Calculated properties

CrCo2 in Cmcm, #63 by r2SCAN + SOC → Cr orbital moment for magnetization along [120] -0.007 μ_B, μ_orb of Cr (spins ∥ c) -0.010 μ_B